First-principles data

r²SCAN gives RbB₆ (Pm-3m, no. 221) a volume per atom of 11.1 Å³/atom. r2SCAN+rVV10 gives KPuTeCl₂ (Cmcm, no. 63) a volume per atom of 32.5 Å³/atom.